Computed values

Task: estimate the DFT-r2SCAN result for a single Ag ↔ Ge site swap in Ba2Mg3AgGe4 (P-4m2, No. 115) (charge: 0).
Answer: formation energy of a close antisite pair -0.38 eV

Q: What does DFT-r2SCAN give for a single Cu ↔ Ti site swap in gamma-TiCu (charge: 0)?
A: The formation energy of a close antisite pair is 1.87 eV.